- HfTa₂N (P4/nmm): OFR2 formation energy -0.95 eV/atom
- TiIrRhCu (F4̄3m): DFT-HSE06 formation energy -0.64 eV/atom
- Mg₄TiSiO₈ (F4̄3m): SCAN+rVV10 formation energy -3.21 eV/atom
- LaSeO₃Cl (P2₁/m): DFT-r2SCAN formation energy -2.19 eV/atom
- Sc₂ZrN (Immm): PET-OMAD-S (machine-learned potential) formation energy -1.04 eV/atom
- Zn6Te5Se (Cm): PET-MAD-S 1.6 (machine-learned potential) formation energy -0.63 eV/atom
- Nb₃Mo (Immm): RPA@r2SCAN formation energy -0.07 eV/atom
- TaCo2As2 (P-3m1): PET-OMat-S (machine-learned potential) formation energy -0.16 eV/atom
- K2TlAsF6 (R3): SevenNet-l3i5 (machine-learned potential) formation energy -2.39 eV/atom
- Zr₃P₄ (I4̄3d): DFT-PBEsol formation energy -1.21 eV/atom
- BaPdLiGa (R3m): PET-OMat-S (machine-learned potential) formation energy -0.51 eV/atom
- Ca₂GaSn (P4/mmm): DFT (LDA) formation energy -0.64 eV/atom
- Sc₆YN₇ (I4/mmm): N12 formation energy -1.69 eV/atom
- WPt5 (R32): SevenNet-0 (machine-learned potential) formation energy -0.23 eV/atom
- GeZr₄S₃Se₇ (P3m1): rVV10 formation energy -1.18 eV/atom
- CuAl5O8 (F-43m): DFT (LDA) (remark: doubtful: it includes the strain energy of another functional's geometry) formation energy -2.98 eV/atom
- Ta₂Nb₃V (R3̄m): DFT-PBEsol formation energy 0.09 eV/atom
- CdSnGeO₂Br₂ (Cm): r2SCAN+rVV10 formation energy -1.22 eV/atom
- TiFeCoGa (F-43m): DFT-r2SCAN formation energy -0.37 eV/atom
- TaIr₂In (Fm3̄m): DFT-PBEsol formation energy -0.17 eV/atom
- Ti₂N₂S (I4/mmm): DFT-r2SCAN (remark: doubtful) formation energy -1.55 eV/atom
- WNbSi2 (P4mm): LAK formation energy -0.22 eV/atom
- ScNi₂P₂ (I4/mmm): DFT-PBEsol formation energy -1.05 eV/atom
- Tl2Cu6Se3S (Cm): r2SCAN+SOC (remark: doubtful: it includes the strain energy of another functional's geometry) formation energy -0.23 eV/atom
- Cs2Rb2OI2 (I4/mmm): DFT-r2SCAN formation energy -1.59 eV/atom
- GaAl2BP4 (P3m1): TPSS formation energy -0.33 eV/atom
- LaRu₂Si₂N (I4/mmm): DFT-r2SCAN formation energy -1.03 eV/atom
- RuPt (I4₁/amd): DFT (LDA) (remark: doubtful: it includes the strain energy of another functional's geometry) formation energy 0.03 eV/atom
- MgTa₂Ti (P4/mmm): MACE-MPA-0 (machine-learned potential) formation energy 0.17 eV/atom
- Y₂ScInN₄ (I4/mmm): DFT-PBEsol formation energy -1.37 eV/atom
- Tl₃VO₄ (Imm2): DFT-PBEsol formation energy -1.48 eV/atom
- InAl₃BP₅ (R3m): DFT-PBEsol formation energy -0.27 eV/atom